Computed values

- HgZnMgTe3 (No. 44), (100) facet, 8.9 Å film: DFT-PBEsol surface energy 0.27 J/m²
- wurtzite MgS (P63mc), (10-10) surface, 3.5 Å film: WC (remark: doubtful: it includes the strain energy of another functional's geometry) surface energy 0.55 J/m²
- AlGa2PAs2 (No. 8), (010) facet, 7.9 Å film: SCAN (remark: doubtful: it includes the strain energy of another functional's geometry) surface energy 0.82 J/m²
- GaCaLiAs2 (No. 156), (11-20) facet, 6.2 Å film: PET-MAD-S 1.6 (machine-learned potential) surface energy 0.71 J/m²
- Al2Ga3P2As3 (No. 160), (11-20) facet, 4.0 Å film: PET-OMat-S (machine-learned potential) surface energy 0.53 J/m²
- rocksalt hafnium(III) nitride (No. 225), (001) facet, 11.3 Å film: DFT-PBE surface energy 1.48 J/m²
- AlAu2Mn (No. 225), (110) facet, 6.8 Å film: PW91 (remark: doubtful: it includes the strain energy of another functional's geometry) surface energy 1.16 J/m²
- rutile (titanium(IV) oxide), (001) facet, 4.4 Å film: DFT (LDA) surface energy 2.38 J/m²; vs experiment: TiO2 (rutile, P42/mnm): mean surface energy 2.2 J/m² (anhydrous surface)
- NiPtGeSi (No. 31), (100) facet, 5.2 Å film: PET-OMat-S (machine-learned potential) surface energy 1.24 J/m²
- NbTa2C3 (No. 71), (010) facet, 6.7 Å film: PET-OMat-S (machine-learned potential) surface energy 1.21 J/m²
- MgSiO3 (C2/m), (001) surface, 5.6 Å film: rigid-ion Morse (force field) surface energy 1.39 J/m²
- tetragonal rutile tin(IV) oxide, (100) facet, 9.7 Å film: DFT-r2SCAN surface energy 1.48 J/m²
- CoIrGeSi (No. 4), (100) facet, 4.7 Å film: DFT-PBE surface energy 1.14 J/m²
- IrCoSi2 (P21), (100) surface, 13.7 Å film: DFT-r2SCAN (remark: doubtful: it includes the strain energy of another functional's geometry) surface energy 2.31 J/m²
- InAuTe2 (No. 160), (11-20) facet, 6.9 Å film: PET-OMAD-S (machine-learned potential) surface energy 0.21 J/m²
- Ti3CN2 (No. 164), (10-10) facet, 5.2 Å film: DFT-PBE surface energy 2.96 J/m²
- TiHfN (No. 65), (010) facet, 11.2 Å film: DFT-PBEsol surface energy 2.85 J/m²
- wurtzite boron monophosphide (No. 186), (10-10) facet, 5.5 Å film: DFT-r2SCAN (remark: doubtful: it includes the strain energy of another functional's geometry) surface energy 1.55 J/m²
- In2PAs (P3m1), (11-20) surface, 6.3 Å film: DFT-PBEsol surface energy 0.57 J/m²
- HgYCsSe3 (No. 63), (110) facet, 12.2 Å film: rev-vdW-DF2 (remark: doubtful: it includes the strain energy of another functional's geometry) surface energy 0.46 J/m²
- orthorhombic platinum monogermanide, (001) facet, 12.1 Å film: DFT-PBEsol surface energy 1.38 J/m²
- β-trisilicon tetranitride, (0001) facet, 4.4 Å film: PET-OMAD-S (machine-learned potential) surface energy 2.96 J/m²; vs experiment: Si3N4 (phase not stated): mean surface energy 1.8 J/m² (powder, clean, not oxidised)
- GeSnSTe (R3m), (11-20) surface, 8.3 Å film: DFT (LDA) (remark: doubtful: it includes the strain energy of another functional's geometry) surface energy 0.38 J/m²
- ordered Sn0.5Ge0.5O2 (No. 113), (100) facet, 7.0 Å film: DFT-PBE surface energy 0.86 J/m²